DFT results

Sc3MgPtP5 (P6_3mc) by r2SCAN+rVV10 => E_form -1.2 eV/atom